{"compound": "TiN", "space_group": "Fm-3m", "system": "ordered alloy with W on 1 of 8 Ti sites, neutral Ti7WN8 cell of symmetry Fm-3m, in tension along [100], other stresses relaxed", "method": "PBEsol", "true axial stress σ_t under 13.6% tensile strain [GPa]": 35.2, "true axial stress σ_t under 15% tensile strain [GPa]": 35.1, "true axial stress σ_t under 17.5% tensile strain [GPa]": 34.0}
{"compound": "3C-SiC", "space_group": "F-43m", "system": "Fe on Si's site, net spin 3 μB at charge +1 and 4 μB at charge 0", "method": "DD-r2SCAN + one-dimensional multiphonon theory with HSE06 coupling", "remark": "from an extrapolated curve; other routes probably dominate; such values missed their lab check badly, and real capture can be far faster", "electron capture cross section by direct multiphonon emission at 300 K for the defect in charge state +1 [cm²]": 4.5e-24}